Mo3Ir (Pm-3n), +2% uniaxial strain along [111], other dimensions held
functional: mBEEF
density of states within about 0.2 eV of the Fermi level: 1.054 states/eV per atom
energy relative to the unstrained cell: 7.099 meV/atom
uniaxial stress, positive in tension: 8.289 GPa

Pd<sub>5</sub>In (P-6m2), on the lattice of Ag5In
functional: optPBE-vdW
density of states within about 0.2 eV of the Fermi level: 1.898 states/eV per atom